First-principles data

[PW91] Sb2S3, sheet, +2% uniaxial strain in its plane, at right angles to a shortest lattice vector: calculated E_g (direct) = 1.425 eV
[PBE] tetragonal CaO6SrZr2 (P4/mmm): E_f = -3.21 eV/atom